1. InGaSe2 (space group P3m1): r²SCAN+D3(BJ) unit-cell edge length a 3.881 Å, lattice parameter c 16.53 Å